Computed values

Within r2SCAN meta-GGA, interstitial Ge in amorphous La2O3 (total cell charge +2, mean over cells of the lowest-energy site) (remark: a learned potential made the glass) is found to have an electrons lost by Ge according to Bader charge analysis of 1.19 e and a spin moment of the whole cell (N↑ − N↓) of 0.0 Bohr magnetons.